MACE-MPA-0 (machine-learned potential) gives Pb2SnS3 [#59] a volume of 27 Å^3/atom.